Calculated properties

At the WC level, SnHfSr2Ba2S8 [Pm, monoclinic] (remark: doubtful: it includes the strain energy of another functional's geometry) shows an alloy formation enthalpy from the P21/m parent compounds BaSrSnS4 and BaSrHfS4 of 0.391 meV atom⁻¹.